Calculated properties

Q: What does optB88-vdW give for In4BAs2PSb2 [Cm] (remark: doubtful: it includes the strain energy of another functional's geometry)?
A: The energy relative to the composition-weighted average of In$_4$BAs$_3$Sb$_2$ and In$_4$BP$_3$Sb$_2$ in their Cm forms is 5.702 meV per atom.